Computed values

tetragonal Be4PbSSe4 (I-4m2) by PBEsol (remark: without LO-TO splitting) => highest optical phonon frequency at Γ 577 cm⁻¹